Calculated properties

compound  space group  system  theory  remark  result
In3Al3P5Sb  P3m1  -  MS-B86bl  -  formation energy -0.33 eV/atom
rhombohedral In3GaBSb5  R3m  -1% uniaxial strain along [0001]  DFT-r2SCAN  -  lattice constant a 4.416 Å; lattice constant c 53.99 Å; density 5.648 g/cm³; mean distance to the nearest neighbour 2.627 Å; shortest distance from In to its first shell of neighbours 2.763 Å; longest distance from In to its first shell of neighbours 2.811 Å
cubic Co7Au  Fm-3m  -  DFT-r2SCAN  -  net magnetic moment 1.64 μB/atom
CuInSb  I4mm  -  rVV10  -  calculated band gap 0.00 eV
tetragonal Sr2Pd4As3Bi  P-4m2  -  DFT-r2SCAN  -  calculated band gap 0.00 eV
tetragonal HfIr5Al4  P4/mmm  +0.75% uniaxial strain along [001]  DFT-r2SCAN  -  lattice constant a 2.968 Å; lattice constant c 16.12 Å; density 14.59 g/cm³; mean distance to the nearest neighbour 2.611 Å; shortest distance from Hf to its first shell of neighbours 2.852 Å; longest distance from Hf to its first shell of neighbours 2.968 Å
tetragonal Na2UF8  I4/mmm  -  DD-r2SCANH  -  calculated smallest direct gap 8.287 eV
tetragonal Li2HgSiSe4  I-42m  -  r2SCAN0  -  volume 23.6 Å³/atom
monoclinic AuBiTe  C2/c  -  DFT-r2SCAN  -  volume 29.6 Å³/atom
trigonal BeCdHgSe3  P3m1  +0.5% biaxial strain in the (0001) plane  DFT-PBEsol  -  energy relative to the unstrained cell 0.258 meV/atom; mean in-plane stress, positive in tension 0.413 GPa
orthorhombic Hf3Ir2PdZnIn2  Amm2  -  DFT-r2SCAN  -  formation energy -0.74 eV/atom
Zr3TaC2  Pm  -  r2SCAN+rVV10  doubtful: it includes the strain energy of another functional's geometry  energy relative to the P-3m1 order -0.163 meV/atom
monoclinic C7H8Se  P2_1  -  r2SCAN+D3(BJ)  -  volume 10.6 Å³/atom
tetragonal NbPt2Co  P4/mmm  -  DFT (LDA)  -  density of states within about 0.2 eV of the Fermi level 0.419 states/eV per atom; mean Fermi velocity 2.854 10⁵ m/s
cubic Ti3InN  Pm-3m  -2.4% uniaxial strain along [001]  DFT-PBEsol  -  volume 14.2 Å³/atom
MgCd3O4  Pmmm  +1.5% biaxial strain in the (001) plane  DFT-r2SCAN  -  energy relative to the unstrained cell 3.858 meV/atom; mean in-plane stress, positive in tension 3.476 GPa